Simulation summary

single water molecule incorporated molecularly or as two hydroxyl groups in amorphous InGaZnO4 with a low density of 5.53 g cm⁻³, at a site beside a void where it rests at charge 0 as two hydroxyls, with O bonded to In at 2.11 Å, In at 2.16 Å, and O bonded to Ga at 1.89 Å, Zn at 2.02 Å by DD-PBE0 (remark: a learned potential made the glass; not checked against measurements, and a related check on crystals missed; one site in one model) => total energy of the two-hydroxyl configuration minus that of the molecular configuration -0.85 eV